Simulation summary

harmonic transition-state theory on RPBE//rev-vdW-DF2 run on surface reaction Ru(CH3C(CH2)CH3)F4(ads) → RuF4(ads) + CH3C(CH2)CH3(ads) on Al-terminated RuAl(100) (remark: only an estimate, as no saddle converged) finished: decadic logarithm of the forward rate coefficient in s⁻¹ at 200 °C = 7.1, decadic logarithm of the forward rate coefficient in s⁻¹ at 300 °C = 8.4, decadic logarithm of the forward rate coefficient in s⁻¹ at 400 °C = 9.2, lg(k_rev/s⁻¹) at 300 °C, site-normalised, unit coverages = 11.7
harmonic transition-state theory on optB88-vdW//rev-vdW-DF2 run on splitting of CH2C(C)CCHCHC* into co-products CCHCHC* and CH2CC* on the (0001) face of ruthenium (remark: the same calculation in rev-vdW-DF2 missed its lab check on barriers) finished: decadic logarithm of the forward rate coefficient in s⁻¹ at 200 °C = 6.4, decadic logarithm of the forward rate coefficient in s⁻¹ at 300 °C = 7.6, decadic logarithm of the forward rate coefficient in s⁻¹ at 400 °C = 8.5, lg(k_rev/s⁻¹) at 300 °C, site-normalised, unit coverages = 3.7
harmonic transition-state theory on rev-vdW-DF2 run on the reaction MoO(OH)* → Mo(OH)* + O* on Mo/N-terminated β-Mo2N(001) (remark: this method missed its lab check on barriers) finished: decadic logarithm of the forward rate coefficient in s⁻¹ at 200 °C = -6.2, decadic logarithm of the forward rate coefficient in s⁻¹ at 300 °C = -2.6, decadic logarithm of the forward rate coefficient in s⁻¹ at 400 °C = -0.1, lg(k_rev/s⁻¹) at 300 °C, site-normalised, unit coverages = 8.1
harmonic transition-state theory on r2SCAN+rVV10//rev-vdW-DF2 run on SiH2Br(a) → SiH2(a) + Br(a) on the Si-terminated (111) face of TiSi2, Strukturbericht C54 (remark: the same calculation in rev-vdW-DF2 missed its lab check on barriers) finished: decadic logarithm of the forward rate coefficient in s⁻¹ at 200 °C = 11.5, decadic logarithm of the forward rate coefficient in s⁻¹ at 300 °C = 11.6, decadic logarithm of the forward rate coefficient in s⁻¹ at 400 °C = 11.7, lg(k_rev/s⁻¹) at 300 °C, site-normalised, unit coverages = 10.1